Simulation summary

formula & space group & case & theory & remark & result \\
\hline
SrCu3 & - & (11-20) film, about 10 Å thick & GGA-PBEsol & - & lattice constant a 7.193 Å; lattice constant b 10.29 Å; mean distance to the nearest neighbour 2.535 Å; height between the outermost atoms 8.590 Å \\
MgHgTe2 & I-42d & (110) surface, 9.1 Å film & N12 & - & surface energy 0.2 J/m² \\
InMgCa & I4/mmm & Zn incorporated on the Mg sublattice (Zn$_{\mathrm{Mg}}$), 1 in 10 & DFT-LDA & - & density of states within about 0.4 eV of the Fermi level 0.619 states/eV per atom \\
Sn$_{3}$HfS$_{2}$Se$_{6}$ & P2/m & - & rVV10 & - & theoretical gap between filled and empty levels 0.000 eV \\
Rh$_{3}$IrCa$_{2}$ & R$\bar{3}$m & - & MS-B86bl & - & theoretical band gap 0.0 eV \\
Al$_{2}$Pd$_{4}$YCa(11$\bar{2}$0) & P$\bar{6}$m2 & 10.8 Å film & mBEEF & - & density of states within about 0.2 eV of the Fermi level 0.508 states/eV per atom \\
Cu$_{3}$Ge & Pm$\bar{3}$m & - & r²SCAN+SOC & - & density of states within about 0.2 eV of the Fermi level 0.302 states/eV per atom; mean Fermi velocity 10.15 10⁵ m/s \\
NbHf$_{3}$CN$_{2}$ & I4mm & Ti incorporated on the Hf sublattice (Ti$_{\mathrm{Hf}}$) (4-fold site), 1 in 15 & r2SCAN meta-GGA & - & density of states within about 0.4 eV of the Fermi level 0.412 states/eV per atom \\
YSr$_{2}$AsO$_{6}$ & R$\bar{3}$ & - & HSE06 hybrid DFT & - & theoretical widest gap near the Fermi level 5.742 eV; theoretical gap between filled and empty levels 5.742 eV \\
Be$_{2}$MgP$_{2}$(11$\bar{2}$0) & P$\bar{3}$m1 & 9.1 Å film & BLYP & - & theoretical smallest direct gap 1.274 eV \\
V3Mn & Fm-3m & - & r2SCAN meta-GGA & - & volume 12 Å³ per atom \\
ZnCsI$_{3}$ & C2/m & - & WC & doubtful: it includes the strain energy of another functional's geometry & formation energy -1.2 eV per atom \\
CdTiTeO6 & P312 & (11-20) surface, 10.3 Å film & r2SCAN meta-GGA & - & theoretical smallest direct gap 2.546 eV \\
Nb$_{3}$TaC$_{4}$ & Pm$\bar{3}$m & vanadium incorporated on the Ta sublattice, 1 in 4 & GGA-PBEsol & - & lattice constant a 4.431 Å; mean distance from the doped site to its 6 nearest neighbours 2.186 Å; change in volume per atom -1.032 % \\
Mg3PtPd2 & P4/mmm & (110) surface, 12.7 Å film & GGA-PBEsol & - & surface energy 1.4 J/m² \\
Co$_{5}$FeGe$_{3}$ & P6$_{3}$/mcm & neutral Fe antisite on the Co site (Fe$_{\mathrm{Co}}$) (14-fold site), 36-atom cell & GGA-PBEsol & - & density of states within about 0.4 eV of the Fermi level 1.030 states/eV per atom; spin polarisation near the Fermi level -29.31 %; net spin moment of the cell 19.22 μB; largest spin moment on one atom 2.462 μB \\
MgCa$_{2}$S$_{3}$(10$\bar{1}$0) & P$\bar{3}$m1 & 10.1 Å film & HSE06 hybrid DFT & - & mean distance to the nearest neighbour 2.592 Å; distance between the film's outermost nuclei 9.732 Å; shortest distance between two atoms 2.393 Å \\
HfNi7As2 & I4/mmm & - & r2SCAN meta-GGA & - & density of states within about 0.4 eV of the Fermi level 0.453 states/eV per atom \\
CrRbO$_{3}$Cl & P2$_{1}$/c & - & r2SCAN meta-GGA & - & lattice constant a 8.032 Å; lattice constant b 7.585 Å; lattice constant c 8.023 Å \\
SnGe$_{4}$C(010) & Cm & 3.8 Å film & r2SCAN meta-GGA & - & ionization potential 4.9 eV \\
Pt$_{5}$Ca$_{2}$P$_{2}$ & P4/mmm & - & r2SCAN meta-GGA & - & lattice constant a 4.135 Å; lattice constant c 8.732 Å \\
CrV$_{3}$(010) & Immm & 8.3 Å film & r2SCAN meta-GGA & - & work function 4.8 eV \\
Ga$_{2}$MnO$_{4}$(010) & C2/m & 4.5 Å film & r2SCAN meta-GGA & not the ground state & ionization potential 4.3 eV \\
Zn$_{2}$Cu$_{4}$Y$_{3}$(110) & C2/m & 11.6 Å film & HSE06 hybrid DFT & - & work function 3.5 eV \\